When wulfenite (PbMoO<sub>4</sub>) (I4<sub>1</sub>/a, No. 88) is calculated with r²SCANh, the formation energy per atom is -1.94 eV/atom. Experimentally, PbMoO4 (I41/a) has a formation enthalpy of -1051.9 kJ/mol (wulfenite, 298.15 K). We ran HSE06+D3 on Li<sub>3</sub>AuO<sub>2</sub> (Ibam, No. 72) and found that its formation energy per atom is -1.45 eV/atom.